Q: What does DFT-r2SCAN give for CdSiN2 (Pna21) (temperature: 900)?
A: The lattice thermal conductivity in its best direction at 900 K by the Boltzmann equation in r2SCAN is 7.51 W/(m K), the mean lattice thermal conductivity with one isotope of each element at 900 K by the Boltzmann equation in r2SCAN is 7.13 W/(m K), the share of the heat-carrying phonons' scattering that is by four-phonon collisions at 900 K by the Boltzmann equation in r2SCAN is 13.2 %, the free path beyond which half of the heat is carried at 900 K by the Boltzmann equation in r2SCAN is 95.8 nm, the lattice thermal conductivity along a at 900 K by the Boltzmann equation in r2SCAN is 6.43 W/(m K) and the lattice thermal conductivity along b at 900 K by the Boltzmann equation in r2SCAN is 7.24 W/(m K).